[DFT (LDA)] Ir2HgGa [Fm-3m, no. 225]: density of states within about 0.2 eV of the Fermi level = 0.347 states/eV per atom, mean Fermi velocity = 6.719 10⁵ m/s, shear modulus (Hill average) = 15.82 GPa, Young's modulus (Hill average) = 46.44 GPa, elastic constant C11 = 287.4 GPa, elastic constant C12 = 214.6 GPa